First-principles data

Task: estimate the DFT (r2SCAN) result for Fe$_2$NiSi$_3$ [No. 65].
Answer: volumetric mass density 6.67 g/cc, signed distance to the hull of all other phases (positive above) 112 meV per atom, crystal binding energy relative to isolated atoms 4.91 eV per atom and density of states at the Fermi energy 0.29 per eV per atom

Q: What does DFT (r2SCAN) give for Mg2Ir2Al [I4/mmm]?
A: The volumetric mass density is 9.93 g/cc, the signed distance to the hull of all other phases (positive above) is 19 meV per atom, the crystal binding energy relative to isolated atoms is 4.91 eV per atom and the density of states at the Fermi energy is 0.17 per eV per atom.

Task: estimate the r2SCAN+rVV10 result for CsRbSiTe3 [P-1].
Answer: volumetric mass density 4.17 g/cc, signed distance to the hull of all other phases (positive above) 9 meV per atom and crystal binding energy relative to isolated atoms 3.14 eV per atom

Q: What does r2SCAN+rVV10 give for Cs$_3$Nb$_9$Sb$_7$ [No. 25]?
A: The volumetric mass density is 6.06 g/cc, the signed distance to the hull of all other phases (positive above) is 280 meV per atom, the crystal binding energy relative to isolated atoms is 4.54 eV per atom and the density of states at the Fermi energy is 0.56 per eV per atom.

Q: What does DFT (r2SCAN) give for Li$_3$Cu$_3$Zn$_2$Al$_6$SeS$_{13}$ [No. 1]?
A: The volumetric mass density is 3.08 g/cc, the signed distance to the hull of all other phases (positive above) is 42 meV per atom and the crystal binding energy relative to isolated atoms is 4.06 eV per atom.

Q: What does DFT (r2SCAN) give for SrZrN$_2$ [No. 194]?
A: The volumetric mass density is 5.93 g/cc and the crystal binding energy relative to isolated atoms is 5.83 eV per atom.

Q: What does DFT (r2SCAN) give for GeNb$_4$S$_4$ [No. 140]?
A: The volumetric mass density is 3.72 g/cc, the crystal binding energy relative to isolated atoms is 5.51 eV per atom and the density of states at the Fermi energy is 0.075 per eV per atom.

Task: estimate the DFT (r2SCAN) result for Y3TaO7 [C2221].
Answer: volumetric mass density 6.35 g/cc, signed distance to the hull of all other phases (positive above) -12 meV per atom and crystal binding energy relative to isolated atoms 7.37 eV per atom

Q: What does DFT (r2SCAN) give for Hf$_6$Zn$_6$N [No. 227]?
A: The volumetric mass density is 11.64 g/cc, the signed distance to the hull of all other phases (positive above) is -6 meV per atom, the crystal binding energy relative to isolated atoms is 4.54 eV per atom and the density of states at the Fermi energy is 0.80 per eV per atom.

Task: estimate the DFT (r2SCAN) result for Li$_3$Ta$_2$VO$_6$ [No. 63].
Answer: volumetric mass density 8.09 g/cc, signed distance to the hull of all other phases (positive above) -6 meV per atom and crystal binding energy relative to isolated atoms 6.12 eV per atom

Task: estimate the DFT (r2SCAN) result for Zr$_3$Sn [No. 221].
Answer: volumetric mass density 7.31 g/cc, signed distance to the hull of all other phases (positive above) 30 meV per atom, crystal binding energy relative to isolated atoms 5.48 eV per atom and density of states at the Fermi energy 0.98 per eV per atom

Q: What does DFT-PBEsol give for LaCoAl [No. 12]?
A: The volumetric mass density is 6.42 g/cc.